B9 Ba3 O18 Y1 in P6₃/m, No. 176, free holes
functional: HSE06 + spin-orbit coupling
remark: The holes are so heavy that they may hop rather than move in bands, which the calculation assumes
thermopower S with 1e+18 carriers/cm³ at 600 K: 754 uV/K
thermopower S with 1e+19 carriers/cm³ at 600 K: 556 uV/K
thermopower S with 1e+20 carriers/cm³ at 600 K: 357 uV/K
thermopower S with 1e+21 carriers/cm³ at 600 K: 156 uV/K

P1 Ru1 Sb1 in Pmn2₁, No. 31, mobile electrons
functional: HSE06 + spin-orbit coupling
thermopower S with 1e+18 carriers/cm³ at 600 K: -537 uV/K
thermopower S with 1e+19 carriers/cm³ at 600 K: -401 uV/K
thermopower S with 1e+20 carriers/cm³ at 600 K: -217 uV/K
thermopower S with 1e+21 carriers/cm³ at 600 K: -78 uV/K

scheelite-type BaMoO4 in I41/a, holes
functional: HSE06 + spin-orbit coupling
thermopower S with 1e+18 carriers/cm³ at 600 K: 836 uV/K
thermopower S with 1e+19 carriers/cm³ at 600 K: 637 uV/K
thermopower S with 1e+20 carriers/cm³ at 600 K: 439 uV/K
thermopower S with 1e+21 carriers/cm³ at 600 K: 241 uV/K

O3-NaScO2 in R-3m, electrons
functional: HSE06 + spin-orbit coupling
thermopower S with 1e+18 carriers/cm³ at 600 K: -704 uV/K
thermopower S with 1e+19 carriers/cm³ at 600 K: -506 uV/K
thermopower S with 1e+20 carriers/cm³ at 600 K: -310 uV/K
thermopower S with 1e+21 carriers/cm³ at 600 K: -135 uV/K

rutile titanium dioxide, mobile electrons
functional: HSE06 + spin-orbit coupling
thermopower S with 1e+18 carriers/cm³ at 600 K: -810 uV/K
thermopower S with 1e+19 carriers/cm³ at 600 K: -611 uV/K
thermopower S with 1e+20 carriers/cm³ at 600 K: -414 uV/K
thermopower S with 1e+21 carriers/cm³ at 600 K: -223 uV/K

lanthanum oxysulfate (La₂O₂(SO₄)) in C2/c, No. 15, free holes
functional: r2SCAN + spin-orbit coupling
thermopower S with 1e+18 carriers/cm³ at 600 K: 823 uV/K
thermopower S with 1e+19 carriers/cm³ at 600 K: 624 uV/K
thermopower S with 1e+20 carriers/cm³ at 600 K: 426 uV/K
thermopower S with 1e+21 carriers/cm³ at 600 K: 226 uV/K

Cd4 Mg1 Se5 in I4̄, No. 82, mobile electrons
functional: r2SCAN + spin-orbit coupling
thermopower S with 1e+18 carriers/cm³ at 600 K: -330 uV/K
thermopower S with 1e+19 carriers/cm³ at 600 K: -151 uV/K
thermopower S with 1e+20 carriers/cm³ at 600 K: -47 uV/K

lakargiite (calcium zirconate), free holes
functional: HSE06 + spin-orbit coupling
thermopower S with 1e+18 carriers/cm³ at 600 K: 828 uV/K
thermopower S with 1e+19 carriers/cm³ at 600 K: 630 uV/K
thermopower S with 1e+20 carriers/cm³ at 600 K: 434 uV/K
thermopower S with 1e+21 carriers/cm³ at 600 K: 252 uV/K